Calculations on the reaction ethanedithiol → C2H5S2* + H* (by S-H scission, with the H going to the surface's N; ethanedithiol = 1,2-ethanedithiol) on bare TiN(100) (1.16 nm² cell, gas at 10 Pa) with transition-state theory on r2SCAN+rVV10 (remark: this method missed its lab check on sticking probabilities; its electronic state is in doubt; the product can fall back, so it assumes a further step that takes 1 s) yield a lg(r_net / s⁻¹) per site, competing pathways excluded, T = 150 °C of 2.8, a lg(r_net / s⁻¹) per site, competing pathways excluded, T = 250 °C of 0.1, a lg(r_net / s⁻¹) per site, competing pathways excluded, T = 350 °C of -2.1 and a lg(r_net / s⁻¹) per site, competing pathways excluded, T = 450 °C of -3.6.
With ωB97M-V//ωB97X-D3(BJ), we obtain for the gas-phase dissociative electron attachment e⁻ + Cu(PF3) → Cu + PF3⁻ (remark: not checked against measurements) a thermodynamic threshold (T = 0 K) of 0.62 eV.
With r2SCAN + spin-orbit coupling + Boltzmann transport with a constant mean free path, we obtain for OsHfSi [P6̄2m] (r²SCAN geometry) (remark: the same calculation in r2SCAN missed its lab check; a component's sign depends on the scattering that is assumed; so anisotropic that a polycrystal's value can lie far from the mean) an ordinary R_H (B ∥ a, B → 0, 295 K) of -2.48 ×10⁻¹⁰ m³/C, a weak-field ordinary Hall constant at 295 K for a c-axis field (positive if hole-like) of -8.61 ×10⁻¹⁰ m³/C and an ordinary ⟨R_H⟩ (295 K, B → 0, orientation average) of -4.53 ×10⁻¹⁰ m³/C.
With LAK, we obtain for L12 Ag₃Mg [Pm3̄m] (remark: not checked against measurements) an areal ballistic conductance for transport normal to the (001) plane of 0.830 ×10¹⁵ S/m², an areal ballistic conductance for transport normal to the (110) plane of 0.896 ×10¹⁵ S/m², an areal ballistic conductance for transport normal to the (111) plane of 0.875 ×10¹⁵ S/m² and a direction-averaged specific Sharvin conductance of 0.870 ×10¹⁵ S/m².
Calculations on monoclinic (P21/c) ZrO2 with Ti on 6.25% of the cation sites (clamped to the polar phase's (001) plane at -3% biaxial strain, in its own lowest orientation, one quasi-random Zr30Ti2O64 cell) with PBEsol (remark: not checked against measurements) yield an energy relative to the polar orthorhombic Pca2_1 film of -48.0 meV per formula unit.
With r2SCAN+rVV10, we obtain for the band of the twist of CH2 bonded to C and N (3 modes per cell) at the reacting site after the step Si-H* + Hf(NEtMe)4 → Si-Hf(NEtMe)3* + HNEtMe on (2×1)-reconstructed Si(100) surface with each dimer atom capped by a single H (1.2 nm² supercell) (remark: not checked against measurements; this method's intensities are noisy on Si and Ge, and weak ones by twofold or more; the product may have lower forms) an I_IR per cell (E ⊥ surface) of 2.2 km/mol.
With ωB97M-V without VV10//ωB97X-D3(BJ), we obtain for gaseous Ge(dmamp)2 (name: bis(1-dimethylamino-2-methyl-2-propoxo)germanium) (remark: not checked against measurements) an α_iso (static, electronic) of 30.6 Å³.
Calculations on the reaction Ir(acac)(CO)2* → Ir(acac)(CO)* + CO* on Al/Ir-terminated IrAl(110) (acac: acetylacetonate) with harmonic transition-state theory on optB88-vdW//rev-vdW-DF2 (remark: the same calculation in rev-vdW-DF2 missed its lab check on barriers) yield a lg(k_fwd/s⁻¹) at 200 °C of 7.9, a lg(k_fwd/s⁻¹) at 300 °C of 8.8, a lg(k_fwd/s⁻¹) at 400 °C of 9.5, a base-10 logarithm of the per-site reverse rate constant in s⁻¹ at 300 °C and unit coverages of 5.4 and a reactive sticking coefficient at 300 °C (log10) of 0.0.
With r2SCAN+rVV10, we obtain for the 8-formula-unit CaTiO₃ perovskite supercell with 7 Sn substituted for Ti (one SQS supercell relaxed to zero stress, P1̄ symmetry) (remark: not checked against measurements) an avg. bond distance for Ca of 2.433 angstrom, a shortest Ca bond length of 2.301 angstrom, an ECN of Ca of 6.7, a maximum calcium offset with respect to its site in the ideal structure of 0.34 angstrom, an avg. bond distance for Sn of 2.058 angstrom and a shortest Sn bond length of 2.046 angstrom.
With r2SCAN+rVV10, we obtain for Ru(0001) with adsorbed COS and no other surface species or termination layer (molecular adsorption, coverage 0.99 nm⁻²) (remark: at best metastable, as a reacted form is lower in r2SCAN+rVV10) a Bader charge on the adsorbate (net, positive for electron loss) of -0.02 e and an adsorbate-induced work function change of -0.41 eV.
With PBEsol on r2SCAN+rVV10 geometries, we obtain for a free-standing (111) film of 3 cation layers cut from polar orthorhombic (Pca21) ZrO2 (polar axis c, with 1 × (OH⁻ added on the positive face and H⁺ added on the negative face) per 46 Å² cell) (remark: not checked against measurements; sensitive to the arrangement of H) a vacuum level (VL) offset of the +P face with respect to the −P face of 0.33 eV.
Calculations on an O vacancy with two H inside, in non-crystalline InGaZnO₄ (E_F at the CBM, chemical potentials referenced to ½O₂ and ½H₂) with HISS (remark: a learned potential made the glass; not checked against measurements; some of its traps are shallow in r2SCAN, and may ionise in a larger cell) yield a standard deviation of the defect formation energy across sites (q = 0) of 0.51 eV.
With one-shot HSE06 on r2SCAN+rVV10 orbitals and geometries, we obtain for an unsupported 6-cation-layer slab model of the (112̄0) surface of α-Al₂O₃ (corundum, R3̄c) (both surfaces with 2 × (2 F in place of one O) per 36 Å² cell each, indexed to a 4.8 Å × 4.8 Å × 13.0 Å cell) (remark: this method missed its lab check; the k-mesh can miss a band edge) an E_vac − E_VBM(bulk) averaged over both surfaces of 10.45 eV.
With r2SCAN+rVV10, we obtain for a surface Al atom (bonded to 6 Ni and 4 Al, and to Cl of the adsorbate; level with the adsorbate-free surface's top heavy atom; one of 4 alike) beside reacted Cl2 (split into 2 × Cl (on Al and Ni)) on NiAl(110) (clean surface) (θ = 1.08 nm⁻²) (remark: other products may be lower) a shortest Al-Ni bond distance of 2.42 angstrom, a longest Al–Ni bond of 2.54 angstrom, a length of the shortest aluminum–aluminum bond of 2.81 angstrom, a maximum Al–Al bond length of 2.92 angstrom and an aluminum–chlorine bond distance to the adsorbate of 2.61 angstrom.
With ωB97M-V//ωB97X-D3(BJ), we obtain for the gas-phase dissociative electron attachment e⁻ + CH2Br → CHBr + H⁻ (remark: not checked against measurements; a ground state's spin is unsure) a thermodynamic threshold (T = 0 K) of 3.58 eV.
Calculations on N at the asymmetric 52.2° grain boundary (3 -4 0)/(2 -11 10) (Σ75) in fcc Cu (lowest arrangement found, 4.17 solute atoms per nm²) with r2SCAN (remark: not checked against measurements; the solute changed the boundary's structure) yield a ΔE_seg averaged per solute atom, reference most stable site in bulk Cu (negative = bound) of -0.80 eV.
With r2SCAN, we obtain for an O vacancy with 2 added H near the a-SiO₂/a-InGaZnO₄ interface (model 2) (in the amorphous InGaZnO₄, 6.6 Å away from interface 1) (remark: one site in one model; a nearby site is lower; a lower state of another sort isn't counted; a lower structure may be missing; the passivant doesn't stay bonded at the defect; includes a wider rearrangement of the stack; an unsure charge correction; not checked against measurements) a reaction energy for defect passivation using H₂ molecules as source or sink of atoms, Fermi level at the middle of the amorphous InGaZnO₄ band gap (exothermic negative) of -5.65 eV.
With harmonic transition-state theory on RPBE//rev-vdW-DF2, we obtain for RuF₄(ads) → RuF₃(ads) + F(ads) on Al-terminated RuAl(100) (remark: further bonds break past the saddle) a lg(k_fwd/s⁻¹) at 200 °C of 8.8, a lg(k_fwd/s⁻¹) at 300 °C of 9.6, a lg(k_fwd/s⁻¹) at 400 °C of 10.2 and a base-10 logarithm of the per-site reverse rate constant in s⁻¹ at 300 °C and unit coverages of 7.4.
Calculations on the 3rd TS of V-O scission in V₂O₅ wet etching (etchant H₃PO₄, water solvent, cluster model VO(OH)₂-OVO(OH)₂) (3 further explicit waters, etchant at 1 mol/L, a path on which the metal first binds the new group; at this point: V-O breaks) with ωB97M-V/SMD//B3LYP-D4 yield a WBI of the V–O bond to the leaving group of 0.08, an IAO-derived charge of the vanadium center of 1.43 e and a net atomic charge of the leaving O from IAO population analysis of -0.73 e.
With vdW-DF2, we obtain for SiMe2Cl2 adsorbed on bare W(110) (molecular adsorption, coverage 0.88 nm⁻²) (remark: the same calculation in r2SCAN+rVV10 missed its lab check; at best metastable, as a reacted form is lower in r2SCAN+rVV10) an adsorption energy (negative if bound) of -0.42 eV.
With r2SCAN-D4//ωB97X-D3(BJ), we obtain for the product complex of the gas-phase reaction Si(CH3)3(NHSi(CH3)3) + HOSiH2OSiH2OH → Si(CH3)3(OSiH2OSiH2OH) + Si(CH3)3(NH2) (singlet; path: proton relay through the neighboring OH; second reactant: a molecular model of a pair of neighbouring silanols; surface modeled: silica) (remark: not checked against measurements) a H − H(separated reactants) at 298 K of -108.1 kJ mol⁻¹.
With r2SCAN+rVV10, we obtain for the band of the scissor of NH2 bonded to Hf and Si (the higher in wavenumber of 2 such; one mode per cell) at the reacting site after the step N-H* + Hf(OMe)4 → N-Hf(OMe)3* + MeOH on β-Si₃N₄(0001) with 6.0 NH₂/nm² and 6.0 NH/nm² (1.5 nm² supercell) (remark: such values missed their lab check in r2SCAN+rVV10; the product may have lower forms) a harmonic frequency ω of 1588 1/cm and a harmonic band position after H → D exchange of 1173 1/cm.
Calculations on a native silicon interstitial in α-quartz silicon dioxide [P3₂21] (net magnetization 0 μB (q = +4), 1 μB (q = +3), metastable geometry for q = +4) with HISS (remark: one charge is never the lowest (negative U); an unsure charge correction; one vibration describes it poorly; such barriers missed their lab check, and real ones can be far lower) yield a classical hole capture barrier at charge +3 from the configuration coordinate diagram of 0.20 eV and a nonradiative hole capture barrier in the Marcus approximation, charge state +3 before capture of 0.08 eV.
Calculations on the gas-phase reaction Ti(C5Me5)Cl3 → Ti(C5Me5)Cl2 + Cl with PBE0-D3(BJ) yield an interatomic distance from titanium to the chlorine atom of the leaving ligand in the reactant of 2.226 angstrom, a total Wiberg-Mayer bond order to the leaving ligand of 0.92, a relaxed force constant (1/compliance constant) of the scissile bond of 206 N/m, a net charge on the dissociating ligand in the undissociated reactant from Bader analysis of -0.59 e and an electronic bond dissociation energy without fragment relaxation of 414 kJ mol⁻¹.